Simulation summary

Within HSE06 on r2SCAN geometries, a Ga atom (bonded to 4 O at 1.81 to 1.89 Å) in InGaZnO$_4$ (amorphous, quench rate = 270 K/ps) (pristine structure from quench run 8) (remark: such values missed their lab check; a learned potential made the glass) is found to have a gallium-71 quadrupolar coupling C_Q of 14.9 MHz.